Calculated properties

Mo on Zr's site in monoclinic ZrO2 (P21/c) (charge 0, spin 1, about C1 symmetry, nucleus: O with 1 Mo at 2.16 Å and 3 Zr at 2.16 to 2.27 Å, 2.16 Å from the atom with the most spin) was studied in DD-PBE0 on HSE06 geometries, where its isotropic ¹⁷O hyperfine coupling a equals 0.09 MHz, its axial ¹⁷O hyperfine coupling b (A∥ = a + 2b) equals 2.03 MHz, its quadrupole coupling eQVzz/h of ¹⁷O equals -1.93 MHz and its net spin on the atom (in its Voronoi cell) equals 0.047 electrons.

Within DD-PBE0 on HSE06 geometries, an Al–Al defect pair (Al_Zr–Al_Hf) in ordered Hf0.5Zr0.5O2 (No. 7) (polar orthorhombic phase, Hf and Zr in alternate (001) planes, charge -1, spin 1/2, about C1 symmetry, nucleus: O with 2 Zr at 2.00 to 2.10 Å and 1 Hf at 2.03 Å, 2.83 Å from the atom with the most spin) (remark: this charge is never the stable one) is found to have an isotropic ¹⁷O hyperfine coupling a of -3.16 MHz, an axial ¹⁷O hyperfine coupling b (A∥ = a + 2b) of -3.22 MHz and a net spin on the atom (in its Voronoi cell) of 0.016 electrons.

A H–Hf defect pair (H_i–Hf_Al) in theta-alumina (No. 12) (charge +1, spin 1/2, on the Al site with 6 O at a mean 1.93 Å, about Cs symmetry, nucleus: O with 1 H at 1.09 Å and 3 Al at 1.83 to 2.01 Å, 1.09 Å from the atom with the most spin) was studied in r²SCAN on HSE06 geometries (remark: this charge is never the stable one; in a test radical the isotropic part was over 25% off the all-electron value), where its isotropic ¹⁷O hyperfine coupling a equals -169 MHz and its axial ¹⁷O hyperfine coupling b (A∥ = a + 2b) equals -20.7 MHz.

Within DD-PBE0 on HSE06 geometries, C on O's site next to Ta on Hf's site in monoclinic HfO2 (P21/c) (charge 0, spin 1/2, on the O site with 4 Hf at a mean 2.20 Å, about C1 symmetry, nucleus: O with 3 Hf at 2.04 to 2.15 Å, 2.9 Å from the atom with the most spin) (remark: this charge is never the stable one) is found to have an isotropic ¹⁷O hyperfine coupling a of -8.44 MHz, an axial ¹⁷O hyperfine coupling b (A∥ = a + 2b) of -4.21 MHz, a quadrupole coupling eQVzz/h of ¹⁷O of -0.66 MHz and a net spin on the atom (in its Voronoi cell) of 0.028 electrons.

Within PBEsol on HSE06 geometries, Cu on Y's site in cubic Y2O3 (Ia-3) (charge +1, spin 1/2, on the Y site with 6 O at a mean 2.28 Å, about C1 symmetry, nucleus: O with 3 Y at 2.27 to 2.37 Å, with the most spin) is found to have an isotropic ¹⁷O hyperfine coupling a of -22.7 MHz, an axial ¹⁷O hyperfine coupling b (A∥ = a + 2b) of -89.0 MHz, a quadrupole coupling eQVzz/h of ¹⁷O of -9.99 MHz and a net spin on the atom (in its Voronoi cell) of 0.610 electrons.

Within r²SCAN on HSE06 geometries, a Ti–Al defect pair (Ti_Mg–Al_Mg) in B1 magnesium oxide (charge 0, spin 3/2, about C2v symmetry, nucleus: O with 5 Mg at 2.00 to 2.10 Å and 1 Ti at 2.23 Å, 2.23 Å from the atom with the most spin, mean of 2 alike, the lower in isotropic coupling's size of 2 such) (remark: in a test radical the isotropic part was over 25% off the all-electron value) is found to have an isotropic ¹⁷O hyperfine coupling a of -6.06 MHz and an axial ¹⁷O hyperfine coupling b (A∥ = a + 2b) of 1.18 MHz.